Crystal; Space group; System; experimental value; Functional; Remark; Result
Ti6ZnTe2; P-62m, No. 189; -; -; PET-OMAD-S (machine-learned potential); without LO-TO splitting; maximum zone-center phonon frequency (no LO-TO splitting) 311 1/cm
Hg3ZnSe4; I-42m, No. 121; -; -; SevenNet-0 (machine-learned potential); -; ΔE_f -0.3 eV atom⁻¹
ZnGePAs; R3m, No. 160; 2 GPa; -; HSE06; -; mean atomic volume 21 Å3/atom
HfRuCu4; F-43m, No. 216; -; -; PBEsol; -; ΔE_f -0.1 eV atom⁻¹
In6AsPS4; C2/m, No. 12; -; -; r²SCAN+SOC; -; ΔE_f -0.5 eV atom⁻¹
CsTiO6Cl; P312, No. 149; biaxially strained by -2.4% in the (0001) plane; -; PET-OMAD-S (machine-learned potential); -; mean atomic volume 15 Å3/atom
MgCd3Te4; R3m; -; -; r²SCAN; without LO-TO splitting; maximum zone-center phonon frequency (no LO-TO splitting) 261 1/cm
SrPdH4; Immm, No. 71; -; -; vdW-DF2; -; min. optical phonon freq. at Γ (imag. as negative) 92.81 1/cm
AgAuNi10; C2/m, No. 12; -; -; LDA; doubtful: it includes the strain energy of another functional's geometry; ΔE_mix vs. Cmmm AuNi5 and Cmmm AgNi5 -1.565 meV per atom
Cu2InGaS4; I-4; -0.75% uniaxial strain along [110]; -; PBEsol; without LO-TO splitting; maximum zone-center phonon frequency (no LO-TO splitting) 341 1/cm
ScZrS; P4/nmm, No. 129; -; -; SOGGA11; -; ΔE_f -1.3 eV atom⁻¹
SrZn2Cl2F4; Cm; -; -; SevenNet-0+D3(BJ) (machine-learned potential); doubtful: the cell and its end members may not have kept one structure; ΔE_mix vs. C2/m SrZn2F6 and C2/m SrZn2Cl6 14.49 meV per atom
wurtzite CdO; -; starting from the wurtzite structure; CdO (Fm-3m): formation enthalpy = -258 kJ/mol (298 K); HSE06; doubtful: it includes the strain energy of another functional's geometry; ΔE_f -1.0 eV atom⁻¹
BaAlF6; Fm-3m; -; -; HSE06; -; min. optical phonon freq. at Γ (imag. as negative) 18.90 1/cm
BaHfAs2; P6_3/mmc, No. 194; -; -; PET-OMat-S (machine-learned potential); without LO-TO splitting; maximum zone-center phonon frequency (no LO-TO splitting) 190 1/cm
Zr3Hf2AlC2; P3m1, No. 156; -; -; LDA; doubtful: it includes the strain energy of another functional's geometry; ΔE_f -0.6 eV atom⁻¹
Pb5Se4Te; C2/m, No. 12; -; -; r²SCAN; -; mean atomic volume 31 Å3/atom
ZnSnSbBi; R3m, No. 160; -; -; PBEsol; -; ΔE_f 0.1 eV atom⁻¹
HgSnSe; Cmme, No. 67; 3 GPa; -; PBEsol; -; mean atomic volume 24 Å3/atom
Cd3HgSeS2Te; Cm, No. 8; -; -; HSE06; -; computed bandgap energy 0.9 eV
MnAl2S2Se2; P1, No. 1; -; -; PET-OMat-S (machine-learned potential); -; maximum phonon frequency at Γ (simulation cell) 406.7 1/cm
Ga2Al4PNAs4; Cm, No. 8; [001], [010] shear strain component = +1.5%; -; DSH; -; computed smallest valence-to-conduction band gap at the same k-point 1.151 eV
BaPtAl2; R3m, No. 160; -; -; PET-OMat-S (machine-learned potential); -; K_0 55 GPa
Ti2ZnN; Cmcm, No. 63; -; -; LDA; -; computed bandgap energy 0.0 eV
FePt2Ni; P4/mmm, No. 123; -; -; HSE03; -; computed bandgap energy 0.0 eV
TaRuNiAl; P4mm, No. 99; -; -; PBEsol; -; mean atomic volume 14 Å3/atom
Mo4RhPt3; Amm2, No. 38; -; -; PBEsol; -; mean atomic volume 15 Å3/atom
MgCdSi2As4; I-4, No. 82; under uniaxial strain of +2.4% in the [110] direction, other dimensions fixed; -; PBEsol; doubtful; "mean high-frequency relative permittivity 12.11; n_avg (long-wavelength limit, mean over directions) 3.480"
Ti3W; Cmcm; -; -; HSE06; doubtful: it relaxed to a cell whose proportions differ from the given one's by over 8%; mean atomic volume 17 Å3/atom
Ag3TlTiS4; P-43m, No. 215; -; -; PET-OMat-S (machine-learned potential); -; K_0 35 GPa
Sc4Te3; R-3m; -; -; rVV10; without LO-TO splitting; maximum zone-center phonon frequency (no LO-TO splitting) 218 1/cm
AgAuN4Te2; P-1, No. 2; under uniaxial strain of +0.75% in the [010] direction; -; HSE06+D3; -; mean atomic volume 28 Å3/atom